SevenNet-l3i5 (machine-learned potential) gives a neutral Al vacancy (site 2 of 2) in GaAl2N3 (P31m) (36-atom cell, from the pure elements) an E_form of 9.4 eV. r2SCAN+rVV10 gives the (100) surface of CoPdSi (P4/nmm) (10.5 Å film) (remark: doubtful: it includes the strain energy of another functional's geometry) a specific surface energy of 2.2 J m⁻². r2SCAN gives Co(Ir)[0] in Co6IrTi (No. 123) (32-atom simulation cell) (remark: doubtful) a density of states within about 0.4 eV of the Fermi energy of 0.799 states/eV per atom, a spin polarization near EF of -58.86 %, a cell spin magnetic moment of 40.23 Bohr magnetons and a maximum local spin moment of 2.015 Bohr magnetons. HSE06 gives Si(Ge) (site 2 of 2) in ordered Sn0.25Ge0.75Se2 (No. 5) (x_Si = 16.7%) a unit-cell edge length a of 8.583 Å, a lattice constant b of 9.640 Å, a c of 8.593 Å, a ⟨dNN⟩ (dopant site, 4-fold coordination) of 2.280 Å and a per-atom volume change ΔV/V0 of -0.874 %. PET-MAD-S 1.6 (machine-learned potential) gives a (110)-oriented surface of Al3AuY4 (No. 123) (10.1 Å thick film) a specific surface energy of 1.2 J m⁻². r2SCAN+rVV10 gives Li(Mg) in Mg2Rh2Sr (No. 139) (on 1 of 10 sublattice sites) a density of states within about 0.4 eV of the Fermi energy of 0.581 states/eV per atom. GFN1-xTB (tight binding) predicts that As(S) (site 1 of 8) in MoS8TaW2 (No. 8) (on 1 of 32 sublattice sites) has a density of states within about 0.4 eV of the Fermi energy of 0.524 states/eV per atom. vdW-DF-C09 predicts that Pd(Nb) in fergusonite NbO4Y (No. 15) (on 1 of 8 sublattice sites) has a cell spin magnetic moment of 1 Bohr magnetons and a maximum local spin moment of 0.301 Bohr magnetons. HSE06 predicts that a (100) thin film of O4TaW (film thickness ca. 8 Å, Miller indices {001} in the underlying tetragonal lattice, Mo substitution at the outermost Ta positions) (remark: doubtful: this k-mesh is coarse for a metal) has an electron work function of 3.4 eV. HSE12s gives a (100)-oriented surface of CrMnO8Sb2 (No. 65) (9.6 Å thick film) (remark: not the ground state; doubtful: it includes the strain energy of another functional's geometry) a specific surface energy of 2.5 J m⁻². PBEsol gives SrCaPt2Al6 (Amm2) a longitudinal wave velocity of the polycrystalline aggregate of 4.777 km s⁻¹, a polycrystalline transverse sound velocity of 2.493 km s⁻¹ and a Debye temperature from elastic constants of 306.3 K. PBEsol predicts that a (010) thin film of AgCo2F8Ni (roughly 10 angstroms thick, using the ordered phase's crystallographic axes) (remark: not the ground state) has a unit-cell edge length a of 6.467 Å, a lattice constant b of 6.628 Å, a mean nearest-neighbor separation of 1.990 Å and a thickness d from the bottommost to the topmost atom of 9.205 Å. r2SCAN+SOC predicts that Hg4Ni (No. 229) has a density of states within about 0.4 eV of the Fermi energy of 0.270 states/eV per atom. r2SCAN predicts that V substituting for Si in Ta2Si (I4/mcm) (1 in 8) has a density of states within about 0.4 eV of the Fermi energy of 0.639 states/eV per atom. SevenNet-0 (machine-learned potential) predicts that a neutral Se-on-Te antisite (site 2 of 4) in In6GaTe4Se3 (Cm) (42-atom cell, from the pure elements) has an E_form of -0.3 eV. LDA+SOC gives a (11-20)-oriented surface of CuGeU (No. 187) (4.1 Å thick film) (remark: doubtful) an electron work function of 4.5 eV. LDA predicts that CoHfNi4 (No. 216) has a density of states within about 0.4 eV of the Fermi energy of 1.385 states/eV per atom, a spin polarization near EF of -45.95 % and a maximum local spin moment of 1.406 Bohr magnetons. HSE06 gives CuIr2Zr (No. 123) a density of states within about 0.4 eV of the Fermi energy of 0.574 states/eV per atom. r2SCAN gives Co(Ni) (site 5 of 5) in FeMnNi6 (No. 123) (x_Co = 4.17%) a density of states within about 0.4 eV of the Fermi energy of 0.528 states/eV per atom, a spin polarization near EF of -42.20 %, a cell spin magnetic moment of 44.19 Bohr magnetons and a maximum local spin moment of 3.633 Bohr magnetons. SOGGA predicts that the (110) surface of VCrFe2 (F-43m) (8.0 Å film) has a density of states within about 0.2 eV of the Fermi energy of 1.085 states/eV per atom, a spin polarization near EF of 6.29 % and a maximum local spin moment of 2.009 Bohr magnetons. HSE06 predicts that a (100)-oriented surface of Mg2Ru2Sn (No. 127) (13.2 Å thick film) has an electron work function of 3.9 eV. PBEsol gives V(Ti)[0] (site 1 of 3) in Se3Ti2 (No. 163) (40-atom cell, Ti-rich growth conditions) an E_form of 2.8 eV. PBEsol gives O6UV2 (No. 12) a maximum local spin moment of 1.362 Bohr magnetons. r2SCAN predicts that a (100)-oriented surface of Co4Pt3 (No. 139) (5.3 Å thick film) has a mean nearest-neighbor separation of 2.452 Å and a separation of the closest pair of atoms of 2.311 Å. HSE06 predicts that a (001)-oriented surface of CaGe6Ni4 (No. 121) (4.4 Å thick film) (remark: doubtful) has a density of states within about 0.2 eV of the Fermi energy of 0.368 states/eV per atom. HSE12s gives a (110) film of Fe2CuAl3 (about 8 Å thick, with Au for the outermost Cu) a density of states within about 0.2 eV of the Fermi energy of 0.181 states/eV per atom, a spin polarization near EF of -8.21 % and a maximum local spin moment of 3.033 Bohr magnetons. HSE06 predicts that ordered Zr0.5Ti0.5SnTe4 (No. 8) (remark: doubtful: it includes the strain energy of another functional's geometry) has a mixing energy relative to TiSnTe4 and ZrSnTe4 in the Cmc21 structure of 1.607 meV/atom. LDA predicts that V(As)[0] (site 4 of 5) in ordered Ga0.125Al0.875P0.375As0.625 (No. 6) (32-atom host supercell, chemical potentials taken from the elemental phases) (remark: doubtful: it includes the strain energy of another functional's geometry) has an E_form of 4.1 eV. WC predicts that BCa2FN2 (No. 62) has a computed band gap of 2.9 eV. PBEsol predicts that Ge2MnZr (No. 129) (remark: without LO-TO splitting) has a highest phonon wavenumber at q = 0 (without LO–TO splitting) of 299 1/cm. rVV10 gives As(Se) (site 6 of 8) in Se8Sn2TiV (No. 1) (on 1 of 16 sublattice sites) a unit-cell edge length a of 3.864 Å, a lattice constant b of 6.724 Å, a c of 12.38 Å, a ⟨dNN⟩ (dopant site, 3-fold coordination) of 2.649 Å and a per-atom volume change ΔV/V0 of 2.385 %. r2SCAN predicts that Br(I) (site 2 of 4) in I4Ra (No. 2) (on 1 of 24 sublattice sites) has a computed maximum gap around the Fermi energy of 1.699 eV and a computed occupied-unoccupied gap of 1.699 eV.